{"compound": "amorphous In-Ga-Zn oxide (In:Ga:Zn = 2:1:3)", "system": "O atom (bonded to 1 In, 1 Ga and 2 Zn; 3.38 Å from the defect) at interstitial H (charge +1; as a hydroxyl; nearest metals In at 2.4 Å, Zn at 2.4 Å, Zn at 2.5 Å, Zn at 2.6 Å and Zn at 2.7 Å)", "method": "HSE06 on r2SCAN geometries", "remark": "such values missed their lab check; a learned potential made the glass", "NQCC C_Q for ¹⁷O [MHz]": -2.35}